| compound | system | theory | Si-C distance (center to ligand) [Å] | Si-Cl distance (center to ligand) [Å] | C-Si-Cl angle [degrees] | Cl-Si-Cl angle [degrees] |
|---|---|---|---|---|---|---|
| gaseous Si(nBu)Cl3 | name: butyltrichlorosilane | ωB97X-D3(BJ) | 1.843 | 2.037 | 111 | 108 |